Computed values

At the HSE06 on r2SCAN+rVV10 geometries level, layered hexagonal phase of GaN with an yttrium cation fraction of 33.3%, constrained to stay flat (wz (0001) in-plane lattice, ε<sub>∥</sub> = -3%, 1 SQS, Ga<sub>32</sub>Y<sub>16</sub>N<sub>48</sub>) (remark: this method missed its lab check) shows a theoretical electronic band gap (counting any defect levels) of 2.32 eV.
According to HISS, O interstitial in low-density amorphous InGaZnO<sub>4</sub> (4.75 g/cm³) (at a site where it rests at charge 0 as a peroxide ion, with O bonded to Ga at 1.86 Å, and O bonded to Zn at 1.97 Å, In at 2.14 Å, Fermi level at the conduction band minimum, against ½O2) (remark: a learned potential made the glass; not checked against measurements, and a related check on crystals missed; a single hole may be bound too weakly; one site in one model) has a formation energy of the defect in the -1 charge state of 0.04 eV.